Q: What does vdW-DF2 give for ordered W$_{0.5}$Mo$_{0.5}$Te$_2$ (space group Pmma)?
A: The effective mass of electrons is 0.74 m0.

Task: estimate the SevenNet-l3i5+D3(BJ) (machine-learned potential) result for N$_\text{O}$ (site 3 of 4) in K$_6$O$_7$Si$_2$ (space group P2$_1$/c) (substituted fraction x = 1/14).
Answer: substitution energy 5.20 eV

Task: estimate the DFT-LDA result for the (0001) surface of Cu3Sn (space group P63/mmc) (6.3 Å film).
Answer: work function 4.86 eV

Q: What does optB88-vdW give for a two-dimensional (2D) nanosheet of ordered W$_{0.5}$Mo$_{0.5}$Se$_2$ (space group Pmma) (1-layer-thick film) (remark: doubtful: it includes the strain energy of another functional's geometry)?
A: The heat of formation is -0.47 eV/atom.

Q: What does DFT-LDA give for Cd2AsP3 (space group C2) (remark: doubtful)?
A: The hole conductivity effective mass (directional harmonic mean) is 0.607 m0.

Task: estimate the PBE+D3(BJ) result for neutral O$_\text{i}$ in Al$_2$CS (space group R3m) (relative to the pure elements, supercell of 28 atoms) (remark: doubtful: it includes the strain energy of another functional's geometry).
Answer: defect formation energy -1.26 eV

Q: What does DFT (PBE) give for neutral O$_\text{i}$ in cubic perovskite cesium calcium fluoride (space group Pm-3m) (35-site supercell)?
A: The calculated largest spacing between adjacent energy levels near the Fermi level is 3.051 eV and the calculated energy gap between occupied and unoccupied states is 3.051 eV.

Q: What does HSE06@PBE give for the (100) facet of Al$_3$AsP$_2$ (space group Imm2) (film 3.9 angstroms in thickness)?
A: The electron affinity χ is 3.39 eV.

Q: What does DFT (PBEsol) give for GdC2 (space group I4/mmm) (remark: not the ground state)?
A: The net magnetic moment μ is 2.30 μ_B/atom.

Q: What does HSE06 hybrid DFT give for AlBP$_2$ (space group P-4m2)?
A: The calculated E$_g$ is 1.36 eV.

Task: estimate the r2SCAN meta-GGA result for F$_{12}$InScY$_2$ (space group I-42m).
Answer: heat of formation -3.93 eV/atom

Q: What does PET-OMat-S (machine-learned potential) give for neutral Vac$_\text{Bi}$ in Bi$_2$Mo$_3$Zr$_3$ (space group R32) (relative to the pure elements, supercell of 32 atoms)?
A: The defect formation energy is 2.23 eV.